Simulation summary

| Crystal | Symmetry | Theory | Remark | Result |
|---|---|---|---|---|
| Nd(HF)(BF4)2F | P21/m | DFT (r2SCAN) | - | hole mass along the b-axis 1.9 mₑ |
| Ru2FeSn | Fm-3m | DFT (r2SCAN) | - | formation energy -0.10 eV/atom |
| tetragonal TaCo2Ru intermetallic | P4/mmm, no. 123 | DFT (r2SCAN) | - | DOS at the Fermi level 0.55 per eV per atom |
| monoclinic C10H17IO5 | P21, no. 4 | r2SCAN+rVV10 | - | calculated Eg 4.36 eV |
| Y3Au4In2 | Amm2 | DFT (r2SCAN) | - | calculated energy gap including spin-orbit interaction 0.00 eV |
| monoclinic barium vanadium fluoride (BaV2F12) | C2, no. 5 | r2SCAN+rVV10 | - | unsigned quadrupole coupling constant (QCC) of V 0.930 MHz; highest nuclear quadrupole resonance frequency of vanadium 0.184 MHz |
| tetragonal thallium aluminum selenide (Tl5Al3Se8) | P-42m, no. 111 | r2SCAN+rVV10 | - | formation energy relative to the convex hull 12 meV per atom; cohesive energy per atom 3.53 eV/atom; mass per unit volume 6.78 g/cm^3; DFT+SOC formation energy -0.700 eV/atom |
| tetragonal palladium silver antimonide (Pd6AgSb) | P4/mmm, no. 123 | DFT (r2SCAN) | - | formation energy -0.23 eV/atom |
| triclinic rubidium indium sulfide (Rb4In2S5) | P-1, no. 2 | r2SCAN+rVV10 | - | calculated direct gap Eg^dir 2.55 eV |
| SrBi2TiO6 | R3 | DFT (r2SCAN) | elastically unstable | single-crystal elastic constant C15 -14.9 GPa |
| hexagonal strontium nickel silver phosphide (Sr2NiAgP2) | P-6m2, no. 187 | DFT (r2SCAN) | - | ρλ figure of merit along the worst transport axis 621 ×10⁻¹⁶ Ω m² |
| triclinic thallium mercury manganese chloride (TlHg2MnCl8) | P-1, no. 2 | r2SCAN+U+rVV10 | - | ⟨V_Bader⟩(Tl) 31.4 Å3; ⟨V_Bader⟩(Hg) 21.8 Å3; ⟨V_Bader⟩(Mn) 9.6 Å3; ⟨V_Bader⟩(Cl) 27.6 Å3 |
| orthorhombic dysprosium ruthenium boride (Dy2RuB6) | Pbam, no. 55 | DFT (r2SCAN) | - | ρλ figure of merit along the worst transport axis 112 ×10⁻¹⁶ Ω m² |
| orthorhombic CuHgSeCl | Pbam, no. 55 | DFT (r2SCAN) | - | mh* (∥ c) 0.34 mₑ; hole mass along the b-axis 1.5 mₑ; hole eff. mass (a direction) 8.5 mₑ |
| tetragonal Ca2SeS | P4/nmm, no. 129 | r2SCAN shifted to the HSE06 gap | - | E_onset (direct absorption, α = 1/μm) 3.88 eV; calculated absorption threshold measured from the band-gap energy 0.77 eV; E_onset (direct absorption, α = 10/μm) 4.16 eV; absorption coefficient at 589 nm from direct transitions 0.00 per μm; ideal solar conversion efficiency of a 0.5 micron thick PV cell without phonon-assisted absorption 0.5 % |
| La4Au9Al13 | P-6m2 | DFT (r2SCAN) | - | DOS at the Fermi level 0.38 per eV per atom |